First-principles data

Calculations on the F_O–Na_Zn complex in wurtzite zinc oxide (charge 0, Cs symmetry, local vibrational mode: the highest of 2, shared by the defect's F and Na, in a phonon gap) with r²SCAN (remark: its lab check passed, but had no case like this) yield a mode frequency (harmonic) of 323 cm⁻¹. With HSE06, we obtain for the Mg_Si–O_i complex in 4H-silicon carbide (P6_3mc) (4H polytype, charge +1, spin 1/2, on the quasi-cubic site of Si, about C1 symmetry, nucleus: O with 1 C at 1.31 Å, 1 Si at 1.70 Å and 1 Mg at 1.99 Å, part of the defect, 2.96 Å from the atom with the most spin) (remark: rough, as it's sensitive to the k-mesh) an isotropic hyperfine parameter a for ¹⁷O of -0.79 MHz and an A_dip(¹⁷O) (A∥ = A_iso + 2A_dip) of -1.12 MHz. Calculations on diffusion of the Ta vacancy along the Σ7 (21-30) twin boundary in WC-type TaN with PBEsol (remark: not checked against measurements) yield a defect segregation energy, E_seg, from the TaN bulk to the boundary (negative for attraction) of 0.15 eV. Calculations on Ta_Al in α-alumina (overall spin moment 3 μB when the defect charge is -1, 2 μB when it is -2) with r²SCAN (remark: one vibration describes it poorly; from an extrapolated curve; such values missed their lab check) yield a Huang-Rhys parameter for charge state -2, from the relaxed geometry of charge state -1 of 52. Calculations on an O atom (bonded to 4 Zn; to 5 Zn without the defect; 1.67 Å from the defect) at an O vacancy (charge +2; the missing O was bonded to 1 In and 3 Zn; nearest metals Zn at 2.0 Å, Zn at 2.0 Å, In at 2.4 Å, Zn at 2.5 Å and Zn at 2.9 Å) in a-InGaZnO (In:Ga:Zn = 1:3:6) with HSE06 on r2SCAN geometries (remark: such values missed their lab check; a learned potential made the glass) yield a ¹⁷O quadrupolar coupling constant C_Q of -2.49 MHz. With rev-vdW-DF2, we obtain for the reaction Ni(CO)* → Ni* + CO* on Si-terminated NiSi2(111) precovered with 10.4 Si per nm² (A = 1.15 nm²) (remark: this method missed its lab check on clean surfaces' barriers; the surface itself rearranges; it binds differently on the clean surface; the clean surface's value is doubtful) a coverage-induced shift of the transition-state energy from its clean-surface value, both relative to the gas phase of 0.28 eV. With RPBE on r2SCAN geometries, we obtain for Fe on Si's site in Ti3SiC2 (P63/mmc) (remark: not checked against measurements) a Fe impurity formation energy, referenced to bulk Fe and bulk Si of 1.39 eV. With PBEsol on HSE06 geometries, we obtain for the Si_Ga–v_P complex in zinc-blende gallium phosphide (charge +1, spin 1/2, about Cs symmetry, nucleus: Ga with 4 P at 2.35 to 2.39 Å, 3.9 Å from the atom with the most spin) (remark: this charge is never the stable one; the isotropic part lacks core polarization) a ⁶⁹Ga isotropic hyperfine coupling of 75.1 MHz and an axial hyperfine coupling constant b of ⁶⁹Ga (with A∥ = a + 2b) of 5.97 MHz. Calculations on the boron recoil atom in boron nitride (hexagonal BN structure, atom with 3 N neighbours, 192 atoms at 0 K, lattice from r2SCAN+rVV10, recoil direction [1 -0.49 -0.51 -0.02] (31° from a bond), passing 0.1 Å from the B atom 2.5 Å along the path, one run with a 67.5 eV recoil) with r2SCAN molecular dynamics yield a PKA displacement at t = 22.55 fs of 1.88 Å, a PKA displacement at t = 33.96 fs of 1.75 Å, a PKA displacement at t = 50.72 fs of 1.06 Å, a PKA displacement at t = 76.82 fs of 1.07 Å, a PKA displacement at t = 115.81 fs of 1.20 Å and a PKA displacement at t = 171.32 fs of 1.24 Å. With r2SCAN on HSE06 geometries, we obtain for Sb_N in wurtzite aluminum nitride (charge +1, spin 1/2, about C3v symmetry, nucleus: Al with 4 N at 1.87 to 2.12 Å, 1 Sb at 2.55 Å and 3 Al at 2.61 Å, 2.55 Å from the atom with the most spin) a ²⁷Al CQ of 12.5 MHz and a local spin population from Voronoi analysis of 0.083 electrons. With ωB97M-V//ωB97X-D3(BJ), we obtain for the post-reaction complex of the ligand exchange TaCl5 + In(CH3)3 → Ta(CH3)Cl4 + In(CH3)2Cl in the gas phase (multiplicity: singlet) (remark: not checked against measurements) an enthalpy change from the free reactants at 298 K of -120.7 kJ/mol. With r²SCAN, we obtain for cubic BN (F-43m) with Ge on 6.25% of the B sites (5.3×10²¹ cm⁻³) (periodic array of neutral dopants, at the undoped r2SCAN lattice, site symmetry -43m) (remark: not checked against measurements) an average first-shell distance around germanium of 1.761 Å, a Ge off-centering distance of 0.00 Å and a mean NN distance dNN of the replaced atom (undoped host) of 1.563 Å. Calculations on the wet-etch step in which H3PO4 and H3O⁺ in water jointly break the Si-O bond of the SiO2 cluster model Si(OSiH3)(OH)F-OSiH3 (3 additional explicit water molecules, 1 M preassociated etchant, associative pathway) with r2SCAN-D4/SMD//B3LYP-D4 (remark: this method missed its lab check) yield an effective activation Gibbs energy at 25 °C (maximum rise above the lowest preceding minimum, reactants included) of 67.0 kJ/mol and a log₁₀(k_TST/s⁻¹) per bond (25 °C, [preassociated etchant] = 1 M) of 1.0. Calculations on HF-induced splitting of In(OH)F(H2O)-OIn(OH)2(H2O) (In2O3 model cluster) at its In–O bond under aqueous conditions (microsolvated by 3 extra waters, 1 mol/L etchant, metal binds the entering ligand first) with ωB97M-V/C-PCM//B3LYP-D4 (remark: this method missed its lab check; the metal has fewer neighbors than in many solids, so may react far more easily than its film; the metal may hold too few waters; ωB97M-V's barriers on metals are below measured ones; forms with a further bridge, which can be much lower, were left out) yield an effective activation Gibbs energy at 25 °C (maximum rise above the lowest preceding minimum, reactants included) of 48.6 kJ/mol and a decadic logarithm of the Eyring–Polanyi rate per bond in s⁻¹ at 25 °C with etchant at 1 mol dm⁻³ of 4.3. With r²SCAN, we obtain for Si3Ge (P-4m2) with a substitutional V concentration of 7.5×10²⁰/cm³ (6.25% of Ge lattice sites) (ordered-alloy model without spin-orbit coupling, periodic arrangement of neutral dopant atoms, undoped bulk r2SCAN cell dimensions) (remark: not checked against measurements) a Ē(V d, majority spin, VB) − E_VBM of -0.61 eV, a bottom of the majority-spin V d level in the valence band (above the valence band edge) of -1.32 eV, a top of the majority-spin vanadium d level in the valence band, referenced to the valence band top of -0.22 eV, a filling of the majority-spin V d level in the valence band of 100 % and a share on V of the majority-spin V d level in the valence band of 52 %. Calculations on a-Co50Mo50 (quenched from the melt, started from a ferromagnetic spin configuration) with PBEsol (remark: a learned potential made the glass) yield a representative Co-to-nearest-Co distance of 2.35 Å, a typical d(Co–nearest Mo) of 2.41 Å and a representative Mo-to-nearest-Mo distance of 2.58 Å.